When Pd3Pt2Zn3 (Immm) is calculated with r2SCAN, the Pt–Zn nearest-neighbor distance is 2.58 Å and the Pd–Zn nearest-neighbor distance is 2.62 Å.
We ran r2SCAN on CaMg6ZnO8 (P4/mmm) and found that its calculated VBM–CBM gap is 3.49 eV.
We ran r2SCAN on Ir3Ga7 (Im-3m) and found that its heat of formation is -0.39 eV per atom.
We ran r2SCAN on LaPtH5 (C2/c) and found that its hydrogen 1s occupation number per atom is 1.1 and its centre of gravity of the occupied H 1s states with respect to the Fermi energy is -5.83 eV.
When SrFeZnP (P4/nmm) is calculated with r²SCAN+rVV10, the heat of formation is -0.53 eV per atom.
When K2PuSe3 (C2/m) is calculated with r²SCAN+rVV10 shifted to the HSE06 gap, the calculated absorption edge offset above Eg is 0.16 eV, the lowest photon energy with direct absorption coefficient α_dir ≥ 10 μm⁻¹ is 1.69 eV, the direct contribution to the absorption coefficient at 589 nm is 20 per μm and the ideal solar cell efficiency η (thickness L = 0.5 μm, direct absorption) is 28.0 %.
We ran r2SCAN on MgIr2O6 (P42/mnm) and found that its Ir 5d projected DOS at the Fermi level (states/eV per Ir atom) is 0.49 and its O 2p projected DOS at the Fermi level (states/eV per O atom) is 0.16.
We ran r2SCAN on Y6Ag5Sn (Immm) and found that its reflectance at 450 nm is 36 %, its reflectance at 550 nm is 43 %, its reflectance at 633 nm is 46 % and its reflectance at 650 nm is 47 %.
We ran r2SCAN on TiCoAl2 (Cmcm) and found that its heat of formation is -0.42 eV per atom.
We ran r²SCAN+rVV10 on C14H8N2O6U (P-1) and found that its uranium 5f occupation number per atom is 2.6, its mean energy of the filled uranium 5f states measured from the valence band edge is -2.71 eV, its carbon 2p occupation number per atom is 2.6, its mean energy of the filled carbon 2p states measured from the valence band edge is -5.02 eV, its oxygen 2p occupation number per atom is 4.5 and its mean energy of the filled oxygen 2p states measured from the valence band edge is -3.86 eV.
When 8H-SiC (P63mc) is calculated with HSE06, the calculated VBM–CBM gap is 2.65 eV. When it is measured, the band gap is 2.86 eV (8H, indirect, exciton gap).
We ran r²SCAN+rVV10 on C10H4F4O2 (P-1) and found that its average QTAIM charge of C is 0.32 e, its average QTAIM charge of H is 0.43 e, its average QTAIM charge of O is -1.14 e and its average QTAIM charge of F is -0.67 e.